Computed values

With a collision-limit estimate on ωB97M(2)//PBE0-D3(BJ), we obtain for the gas-phase reaction RuI → Ru + I (remark: not checked against measurements; spin-orbit coupling is treated only roughly) a log10 of an upper bound on the high-pressure rate constant in s⁻¹ (200 °C) of -13.6, a log10 of an upper bound on the high-pressure rate constant in s⁻¹ (300 °C) of -8.7 and a log10 of an upper bound on the high-pressure rate constant in s⁻¹ (400 °C) of -5.2. Calculations on the gas-phase reaction TeFCl → TeCl + F with a collision-limit estimate on ωB97M(2)//PBE0-D3(BJ) (remark: not checked against measurements; spin-orbit coupling is treated only roughly) yield a log10 of an upper bound on the high-pressure rate constant in s⁻¹ (200 °C) of -22.0, a log10 of an upper bound on the high-pressure rate constant in s⁻¹ (300 °C) of -15.4 and a log10 of an upper bound on the high-pressure rate constant in s⁻¹ (400 °C) of -10.8. With a collision-limit estimate on PBE0-D3(BJ), we obtain for the gas-phase reaction Ir(acac)(chd) → Ir(acac) + chd (acac: acetylacetonato, chd: 1,3-cyclohexadiene) (remark: not checked against measurements) a log10 of an upper bound on the high-pressure rate constant in s⁻¹ (200 °C) of -25.5, a log10 of an upper bound on the high-pressure rate constant in s⁻¹ (300 °C) of -17.5 and a log10 of an upper bound on the high-pressure rate constant in s⁻¹ (400 °C) of -11.9. With a collision-limit estimate on PBE0-D3(BJ), we obtain for the gas-phase reaction ZrCl(OH)3 → ZrCl(OH)2 + OH (remark: not checked against measurements) a log10 of an upper bound on the high-pressure rate constant in s⁻¹ (200 °C) of -38.8, a log10 of an upper bound on the high-pressure rate constant in s⁻¹ (300 °C) of -29.1 and a log10 of an upper bound on the high-pressure rate constant in s⁻¹ (400 °C) of -22.3. With a collision-limit estimate on r²SCAN-D4//PBE0-D3(BJ), we obtain for the gas-phase reaction MoF5(NCO) → MoF5 + NCO (remark: not checked against measurements) a log10 of an upper bound on the high-pressure rate constant in s⁻¹ (200 °C) of -10.8, a log10 of an upper bound on the high-pressure rate constant in s⁻¹ (300 °C) of -5.5 and a log10 of an upper bound on the high-pressure rate constant in s⁻¹ (400 °C) of -1.8. With a collision-limit estimate on ωB97M-V//PBE0-D3(BJ), we obtain for the gas-phase reaction MoCl4(NCMe)2 → MoCl3(NCMe)2 + Cl (NCMe: acetonitrile) (remark: not checked against measurements; a ground state's spin is unsure) a log10 of an upper bound on the high-pressure rate constant in s⁻¹ (200 °C) of -12.9, a log10 of an upper bound on the high-pressure rate constant in s⁻¹ (300 °C) of -7.8 and a log10 of an upper bound on the high-pressure rate constant in s⁻¹ (400 °C) of -4.1. Calculations on the gas-phase reaction GaH2(OtBu) → GaH(OtBu) + H with a collision-limit estimate on r²SCAN-D4//PBE0-D3(BJ) (remark: not checked against measurements) yield a log10 of an upper bound on the high-pressure rate constant in s⁻¹ (200 °C) of -18.1, a log10 of an upper bound on the high-pressure rate constant in s⁻¹ (300 °C) of -12.0 and a log10 of an upper bound on the high-pressure rate constant in s⁻¹ (400 °C) of -7.8. Calculations on the gas-phase reaction CF3I → CF2I + F with a collision-limit estimate on PBE0-D3(BJ) (remark: not checked against measurements) yield a log10 of an upper bound on the high-pressure rate constant in s⁻¹ (200 °C) of -35.1, a log10 of an upper bound on the high-pressure rate constant in s⁻¹ (300 °C) of -25.8 and a log10 of an upper bound on the high-pressure rate constant in s⁻¹ (400 °C) of -19.3. With a collision-limit estimate on CCSD(T)//PBE0-D3(BJ), we obtain for the gas-phase reaction Zr(NMe2)3(OiPr) → Zr(NMe2)2(OiPr) + NMe2 (remark: not checked against measurements) a log10 of an upper bound on the high-pressure rate constant in s⁻¹ (200 °C) of -20.9, a log10 of an upper bound on the high-pressure rate constant in s⁻¹ (300 °C) of -13.8 and a log10 of an upper bound on the high-pressure rate constant in s⁻¹ (400 °C) of -8.8. Calculations on the gas-phase reaction InCl2(hfac) → InCl2 + hfac (hfac: hexafluoroacetylacetonato) with a collision-limit estimate on CCSD(T)//PBE0-D3(BJ) (remark: not checked against measurements) yield a log10 of an upper bound on the high-pressure rate constant in s⁻¹ (200 °C) of -19.7, a log10 of an upper bound on the high-pressure rate constant in s⁻¹ (300 °C) of -12.6 and a log10 of an upper bound on the high-pressure rate constant in s⁻¹ (400 °C) of -7.6. Calculations on the gas-phase reaction RhCp(cod) → Rh(cod) + Cp (cod: 1,5-cyclooctadiene) with a collision-limit estimate on PBE0-D3(BJ) (remark: not checked against measurements) yield a log10 of an upper bound on the high-pressure rate constant in s⁻¹ (200 °C) of -21.5, a log10 of an upper bound on the high-pressure rate constant in s⁻¹ (300 °C) of -14.2 and a log10 of an upper bound on the high-pressure rate constant in s⁻¹ (400 °C) of -9.0. Calculations on the gas-phase reaction YCp2(SiMe3) → YCp2 + SiMe3 with a collision-limit estimate on ωB97M-V//PBE0-D3(BJ) (remark: not checked against measurements) yield a log10 of an upper bound on the high-pressure rate constant in s⁻¹ (200 °C) of -9.8, a log10 of an upper bound on the high-pressure rate constant in s⁻¹ (300 °C) of -4.8 and a log10 of an upper bound on the high-pressure rate constant in s⁻¹ (400 °C) of -1.3. With a collision-limit estimate on ωB97M-V//PBE0-D3(BJ), we obtain for the gas-phase reaction InH2(OSiMe3) → InH2 + OSiMe3 (remark: not checked against measurements) a log10 of an upper bound on the high-pressure rate constant in s⁻¹ (200 °C) of -26.1, a log10 of an upper bound on the high-pressure rate constant in s⁻¹ (300 °C) of -18.3 and a log10 of an upper bound on the high-pressure rate constant in s⁻¹ (400 °C) of -12.9. With a collision-limit estimate on r²SCAN-D4//PBE0-D3(BJ), we obtain for the gas-phase reaction Cu(NEt2) → Cu + NEt2 (remark: not checked against measurements) a log10 of an upper bound on the high-pressure rate constant in s⁻¹ (200 °C) of -5.4, a log10 of an upper bound on the high-pressure rate constant in s⁻¹ (300 °C) of -1.6 and a log10 of an upper bound on the high-pressure rate constant in s⁻¹ (400 °C) of 1.1. Calculations on the gas-phase reaction Ni(allyl)(hfac) → Ni(hfac) + allyl (hfac: hexafluoroacetylacetonato) with a collision-limit estimate on r²SCAN-D4//PBE0-D3(BJ) (remark: not checked against measurements) yield a log10 of an upper bound on the high-pressure rate constant in s⁻¹ (200 °C) of -10.5, a log10 of an upper bound on the high-pressure rate constant in s⁻¹ (300 °C) of -5.1 and a log10 of an upper bound on the high-pressure rate constant in s⁻¹ (400 °C) of -1.4. With a collision-limit estimate on PBE0-D3(BJ), we obtain for the gas-phase reaction PH2(NCO) → PH2 + NCO (remark: not checked against measurements) a log10 of an upper bound on the high-pressure rate constant in s⁻¹ (200 °C) of -20.6, a log10 of an upper bound on the high-pressure rate constant in s⁻¹ (300 °C) of -13.9 and a log10 of an upper bound on the high-pressure rate constant in s⁻¹ (400 °C) of -9.1. Calculations on the gas-phase reaction Ti(nPr)(OMe)3 → Ti(OMe)3 + nPr with a collision-limit estimate on r²SCAN-D4//PBE0-D3(BJ) (remark: not checked against measurements) yield a log10 of an upper bound on the high-pressure rate constant in s⁻¹ (200 °C) of -3.1, a log10 of an upper bound on the high-pressure rate constant in s⁻¹ (300 °C) of 1.2 and a log10 of an upper bound on the high-pressure rate constant in s⁻¹ (400 °C) of 4.3. Calculations on the gas-phase reaction MoO2Cl2(NH3) → MoO2Cl2 + NH3 with a collision-limit estimate on PBE0-D3(BJ) (remark: not checked against measurements) yield a log10 of an upper bound on the high-pressure rate constant in s⁻¹ (200 °C) of 10.1, a log10 of an upper bound on the high-pressure rate constant in s⁻¹ (300 °C) of 11.3 and a log10 of an upper bound on the high-pressure rate constant in s⁻¹ (400 °C) of 12.2. Calculations on the gas-phase reaction PCl2(SH) → PCl2 + SH with a collision-limit estimate on ωB97M(2)//PBE0-D3(BJ) (remark: not checked against measurements) yield a log10 of an upper bound on the high-pressure rate constant in s⁻¹ (200 °C) of -11.4, a log10 of an upper bound on the high-pressure rate constant in s⁻¹ (300 °C) of -6.4 and a log10 of an upper bound on the high-pressure rate constant in s⁻¹ (400 °C) of -2.9. Calculations on the gas-phase reaction SnMe3(iPr-amd) → SnMe3 + iPr-amd (iPr-amd: N,N'-diisopropylacetamidinato) with a collision-limit estimate on r²SCAN-D4//PBE0-D3(BJ) (remark: not checked against measurements) yield a log10 of an upper bound on the high-pressure rate constant in s⁻¹ (200 °C) of -10.1, a log10 of an upper bound on the high-pressure rate constant in s⁻¹ (300 °C) of -4.7 and a log10 of an upper bound on the high-pressure rate constant in s⁻¹ (400 °C) of -1.0. Calculations on the gas-phase reaction Si(NHtBu)(OMe)3 → Si(OMe)3 + NHtBu with a collision-limit estimate on PBE0-D3(BJ) (remark: not checked against measurements) yield a log10 of an upper bound on the high-pressure rate constant in s⁻¹ (200 °C) of -27.8, a log10 of an upper bound on the high-pressure rate constant in s⁻¹ (300 °C) of -19.3 and a log10 of an upper bound on the high-pressure rate constant in s⁻¹ (400 °C) of -13.4. Calculations on the gas-phase reaction BiCl2(OSiMe3) → BiCl2 + OSiMe3 with a collision-limit estimate on r²SCAN-D4//PBE0-D3(BJ) (remark: not checked against measurements) yield a log10 of an upper bound on the high-pressure rate constant in s⁻¹ (200 °C) of -14.6, a log10 of an upper bound on the high-pressure rate constant in s⁻¹ (300 °C) of -8.6 and a log10 of an upper bound on the high-pressure rate constant in s⁻¹ (400 °C) of -4.4. With a collision-limit estimate on r²SCAN-D4//PBE0-D3(BJ), we obtain for the gas-phase reaction [AlCl2(NH2)]2 → 2 AlCl2(NH2) (remark: not checked against measurements) a log10 of an upper bound on the high-pressure rate constant in s⁻¹ (200 °C) of -10.4, a log10 of an upper bound on the high-pressure rate constant in s⁻¹ (300 °C) of -5.0 and a log10 of an upper bound on the high-pressure rate constant in s⁻¹ (400 °C) of -1.1. With a collision-limit estimate on CCSD(T)//PBE0-D3(BJ), we obtain for the gas-phase reaction WF5(NEtMe) → WF5 + NEtMe (remark: not checked against measurements) a log10 of an upper bound on the high-pressure rate constant in s⁻¹ (200 °C) of -14.6, a log10 of an upper bound on the high-pressure rate constant in s⁻¹ (300 °C) of -8.5 and a log10 of an upper bound on the high-pressure rate constant in s⁻¹ (400 °C) of -4.3.